Calculated properties

Formula & Case & Method & Remark & Result \\
\hline
amorphous Si3N4 surface bearing 4.3 F nm⁻² and 4.3 NH nm⁻² & N atom (bonded to 2 C and Hf; one of 3 alike) of intact adsorbed Hf(NMe2)4, 0.86 nm⁻² coverage & r2SCAN ΔSCF on r2SCAN+rVV10 geometries & its lab check passed, but had no case like this; one small patch, and a learned potential made the glass; the surface is metastable, as it has a lower form & N 1s core ionization energy (relative to the vacuum level of the surface with no adsorbate, calibrated using one experimental peak) 402.86 eV; nitrogen 1s core-electron binding energy shift (ΔCEBE) from the same level in the substrate 0.05 eV; N 1s core-level shift excluding final-state screening, relative to the same line of the substrate -0.13 eV; final-state component of the N 1s CLS (referenced to the substrate line) 0.18 eV \\
clean m-HfO2(001) & N atom (bonded to 2 C and Si, and to Hf of the surface) of intact adsorbed SiMe2(NMe2)2, 0.95 nm⁻² coverage & r2SCAN ΔSCF on r2SCAN+rVV10 geometries & its lab check passed, but had no case like this; the surface is metastable, as it has a lower form; a bond of the surface opens & N 1s core ionization energy (relative to the vacuum level of the surface with no adsorbate, calibrated using one experimental peak) 404.98 eV \\